Computed values

compound & case & theory & remark & ¹⁷O C_Q [MHz] \\
\hline
underdense amorphous InGaZnO$_{4}$ of density 4.75 g/cm³ & O atom (bonded to 2 In and 2 Zn; 3.47 Å from the defect) at an O vacancy (charge +2; the missing O was bonded to 1 In, 1 Ga and 1 Zn; nearest metals Ga at 2.1 Å, In at 2.5 Å, Zn at 2.5 Å, In at 3.3 Å and Ga at 3.4 Å) & HSE06 on r2SCAN geometries & such values missed their lab check; a learned potential made the glass & 2.63 \\